* orthorhombic MgB2C2 [Pnnm]: r²SCAN+SOC r²SCAN bandgap including SOC 1.58 eV
* rhombohedral SrGeF6 [R-3]: r²SCAN+SOC r²SCAN bandgap including SOC 7.30 eV
* rhombohedral Li2InIO6 [R3]: r²SCAN+SOC r²SCAN bandgap including SOC 2.42 eV
* tetragonal KAgC2 [P4/mmm]: r²SCAN+SOC r²SCAN bandgap including SOC 2.52 eV
* monoclinic Pb5SnS6 [C2/m]: r²SCAN+SOC r²SCAN bandgap including SOC 0.00 eV
* orthorhombic KV2O4(IO3)3 [Ima2]: r²SCAN+SOC r²SCAN bandgap including SOC 1.85 eV
* tetragonal Zn5In2Te8 [I-4m2]: r²SCAN+SOC r²SCAN bandgap including SOC 0.91 eV
* orthorhombic CaZnHf2N4 [Cmcm]: r²SCAN+SOC r²SCAN bandgap including SOC 0.99 eV
* BiAuS2 [Cm]: r²SCAN+SOC r²SCAN bandgap including SOC 0.76 eV
* monoclinic ZrSe2S [P21/m]: r²SCAN+SOC r²SCAN bandgap including SOC 0.77 eV
* Cd5(PO4)3Cl [P63/m]: r²SCAN+SOC r²SCAN bandgap including SOC 3.00 eV
* tetragonal Ba4Bi2O [I4mm]: r²SCAN+SOC r²SCAN bandgap including SOC 0.37 eV
* Pb2(CO3)Br2 [P4/mbm]: r²SCAN+SOC r²SCAN bandgap including SOC 2.70 eV
* cubic CsRbKBi [F-43m]: r²SCAN+SOC r²SCAN bandgap including SOC 0.65 eV
* C15H9Br2NO3 [P-1]: r²SCAN+SOC r²SCAN bandgap including SOC 1.75 eV
* K2Pb3Cl8 [C2/m]: r²SCAN+SOC r²SCAN bandgap including SOC 3.36 eV